DFT results

Compound  Space group  Theory  Result
triclinic C₁₂H₁₁NO₂S₂  P1̄  r²SCAN+rVV10 shifted to the HSE06 gap  static refractive index n(0) 1.90; electronic dielectric constant 3.60; index of refraction n for 589 nm light 1.98; static electronic birefringence 0.577; Δn at 589 nm 0.700; Abbe number 13
trigonal PtKIO₆  P312  r²SCAN  energy separation between the two highest valence bands 0.07 eV
tetragonal CrAlGeO₆  P4₂nm  HSE  largest unsigned sphere-projected magnetic moment among chromium sites 1.13 μB
B20 GaPd  -  r²SCAN  mean Bader effective charge QB of Pd -0.55 e; mean Bader effective charge QB of Ga 0.55 e
monoclinic SnK₂I₂Cl₂  C2/m  r²SCAN+rVV10  n-type DOS effective mass 1.0 m_0; 300 K effective density of conduction-band states NC 2.6e+19 per cm³; energy distance from the lowest conduction band to the next 0.73 eV; valence-band hole effective mass 1.0 m_0; density of states effective mass of holes 2.0 m_0; Nv at room temperature 7.2e+19 per cm³
hexagonal C₉H₁₅F₃O₃  P6₃  r²SCAN+rVV10  n-type DOS effective mass 1.1 m_0; 300 K effective density of conduction-band states NC 3.1e+19 per cm³; energy distance from the lowest conduction band to the next 0.42 eV; valence-band hole effective mass 9.3 m_0; density of states effective mass of holes 13 m_0; Nv at room temperature 1.2e+21 per cm³
monoclinic SnCdNa₂Se₂S₂  C2  r²SCAN+rVV10  Vzz(S) 10.4 ×10²¹ V/m²; (Vxx − Vyy)/Vzz at the S site 0.64; absolute value of the nuclear quadrupole coupling constant of sulfur 17.4 MHz; highest S NQR frequency 9.30 MHz
orthorhombic yttrium copper telluride (Y₄CuTe₃)  Cmmm  r²SCAN+rVV10  Vzz(Cu) 3.99 ×10²¹ V/m²; (Vxx − Vyy)/Vzz at the Cu site 0.52; absolute value of the nuclear quadrupole coupling constant of copper 21.2 MHz; highest Cu NQR frequency 11.1 MHz
monoclinic lithium lanthanum niobium oxide (LiLa₂NbO₆)  P2₁/c  HSE  calculated band-gap energy 5.09 eV
hexagonal gadolinium zinc arsenide (GdZn₃As₃)  P6₃/mmc  r²SCAN  formation enthalpy -0.67 eV per atom
tetragonal lanthanum rhodium gallium arsenide (La₂Rh₄GaAs₃)  P4̄m2  r²SCAN  density of states at the Fermi level 0.63 per eV per atom
hexagonal holmium manganese germanide (HoMn₆Ge₆)  P6/mmm  r²SCAN  formation enthalpy -0.29 eV per atom